formula, system, theory, remark, result
O interstitial in amorphous In-Ga-Zn-O (In:Ga:Zn = 1:3:2), "settles as a peroxide anion when the defect charge is 0, O coordination 1.87 Å (Ga) and 2.07 Å (Zn), partner O coordination 2.19 and 2.25 Å (both In)", HSE06 (relaxed in HSE06), "a learned potential made the glass; not checked against measurements, and a related check on crystals missed; the RPA puts such levels lower in energy; one site in one model", transition level below conduction band (0/-2) 1.32 eV
"slab model of the orthorhombic Pca21 ZrO₂ (011) surface (free-standing, 8 cation layers)", "polar direction c, strained +3% along both in-plane directions, compensating ions added per 40 Å² cell: 1 OH⁻ on the positive side, 1 H⁺ on the negative side", r2SCAN+rVV10, the same calculation in HSE06 missed its lab check; sensitive to the arrangement of H; the k-mesh can miss a band edge, "ionisation energy (from the bulk band edge, polarization's positive face) 7.40 eV; ionisation energy (from the bulk band edge, polarization's negative face) 5.72 eV"
gas-phase dissociative ionization e⁻ + GaMe2(OSiH3) → GaMe2 + SiH3O⁺ (rearranged) + 2 e⁻, -, PBE0-D3(BJ)//ωB97X-D3(BJ), not checked against measurements, thermochemical threshold energy at 0 K 11.01 eV
amorphous In-Ga-Zn-O (In:Ga:Zn = 2:1:2), "O atom (bonded to 3 In and 1 Zn; 3.33 Å from the defect) at an O vacancy holding two H (charge 0; as two H on metals; the missing O was bonded to 2 In, 1 Ga and 1 Zn; nearest metals Zn at 1.9 Å, In at 2.2 Å, Ga at 2.3 Å, In at 2.6 Å and Zn at 3.1 Å)", DFT-r2SCAN, "such values missed their lab check; a learned potential made the glass; includes a lasting rearrangement of the glass; the sign means little, as η is near 1", quadrupole coupling C_Q of ¹⁷O -1.93 MHz; field-gradient asymmetry η 0.97
gas-phase dissociative electron attachment e⁻ + HfCpH3 → HfH3 + Cp⁻, -, B2GP-PLYP-D3(BJ)//ωB97X-D3(BJ), not checked against measurements, thermochemical threshold energy at 0 K 3.28 eV
O vacancy near the amorphous SiO₂/amorphous InGaZnO₄ interface, "z = 1.2 Å into a-InGaZnO₄ (z = 0 at interface 2), bonding neighbors: 3 In", DFT-r2SCAN, one site in one model; the glass itself may hold the carrier; includes a wider rearrangement of the stack; not converged with the cell's size; a lower structure may be missing; the same calculation in HSE06 missed its lab check, transition level above valence band of amorphous InGaZnO4 (+2/0) 1.31 eV
one excess Ru atom in methyl-terminated silicate glass (SiCOH) having 2 methyl groups per 3 Si atoms, Fermi energy at midgap, r2SCAN+rVV10 on r2SCAN geometries, not checked against measurements; the glass is a bond-switching model, most stable charge state 0.00 e
clean (100)-oriented TiN surface, "reaction Mo(NtBu)2(NMe2)2 → C12H29MoN4* + H* (by C-H scission, with the H going to the surface's N; Mo(NtBu)2(NMe2)2 = bis(tert-butylimido)bis(dimethylamido)molybdenum), cell footprint 1.78 nm²", r2SCAN+rVV10, other bonds change too, H-N distance at the transition state (a bond that the reaction forms) 1.16 Å; C-H distance at the transition state (a bond that the reaction breaks) 1.62 Å; lower bound on the transition state's imaginary frequency 496 cm-1
clean Ir(111) surface, "C atom (bonded to H and 2 C, and to Ir of the surface) of intact adsorbed acetylacetone (enol), surface coverage 0.98 nm⁻²", r2SCAN ΔSCF on r2SCAN+rVV10 geometries, not checked against measurements, "core-level C 1s binding-energy shift (relative to C bonded to H and 2 C in gaseous Hacac, after adding the adsorbate-free surface's work function) -0.40 eV; initial-state part of the C 1s shift (relative to C bonded to H and 2 C in gaseous Hacac, after adding the adsorbate-free surface's work function) 2.50 eV; final-state (screening) part of the C 1s shift (relative to C bonded to H and 2 C in gaseous Hacac, after adding the adsorbate-free surface's work function) -2.90 eV"
gaseous ZnMe(OMe), name: methoxo(methyl)zinc, B2GP-PLYP-D3(BJ)//ωB97X-D3(BJ), not checked against measurements; the ion is at best metastable, adiabatic electron affinity -0.18 eV; anion vertical detachment energy 0.62 eV
polar orthorhombic ZrO₂ (space group Pca2_1) with 3.12% of the cations replaced by Sr and 3.12% by Mo, "σ = 0, Zr₃₀SrMoO₆₄ SQS (one configuration), monodomain, direction 1 = longest axis, direction 3 = +P defined from the fluorite structure", DFT (LDA), not checked against measurements, elastic constant C44 82 GPa; elastic constant C55 86 GPa; elastic constant C66 122 GPa
layer of atomic H on the Si-terminated tetragonal MoSi2(112) surface, hydrogen coverage 9.7 nm⁻², r2SCAN+rVV10 on rescaled rev-vdW-DF2 geometries, the same calculation in rev-vdW-DF2 missed its lab check on pure metals, "mean adsorption energy per H atom (H taken from gaseous ½ H2, negative if exothermic) -0.43 eV"